Simulation summary

Q: What does PBE give for orthorhombic Cu2ClI(0 1 0) (Pmc2_1) (14.0 Å film)?
A: The surface energy is 0.0 J/m².

Q: What does revPBE give for orthorhombic Mn2HgS3(1 0 0) (Imm2) (8.1 Å film) (remark: doubtful: it includes the strain energy of another functional's geometry)?
A: The surface energy is 0.4 J/m².

Task: estimate the SevenNet-0+D3(BJ) (machine-learned potential) result for anti-CdCl2-type Cs2O(11-20) (R-3m) (10.3 Å film).
Answer: surface energy 0.3 J/m²

Task: estimate the PET-OMat-S (machine-learned potential) result for the (100) surface of CeCo2Si2 (I4/mmm) (3.9 Å film).
Answer: surface energy 1.6 J/m²

Task: estimate the PBEsol+D3(BJ) result for the (11-20) surface of Si2CGe (R3m) (7.1 Å film) (remark: doubtful: it includes the strain energy of another functional's geometry).
Answer: surface energy 1.5 J/m²

Q: What does PET-OMAD-S (machine-learned potential) give for the (001) surface of B20 PtAl (P213) (4.9 Å film)?
A: The surface energy is 1.5 J/m².

Q: What does MACE-MPA-0 (machine-learned potential) give for the (11-20) surface of TaSnS2 (P63/mmc) (6.6 Å film)?
A: The surface energy is 1.0 J/m².

Q: What does PET-OMat-S (machine-learned potential) give for the (11-20) surface of Zn2SSe (P3m1) (3.9 Å film)?
A: The surface energy is 0.2 J/m².